isolated system of one neutral barium atom and one neutral lead atom, most stable electronic state found within the spin-unrestricted approach by scalar-relativistic ωB97M-V (remark: unlike r2SCAN's) => net number of unpaired spins (0.7 Å apart) 4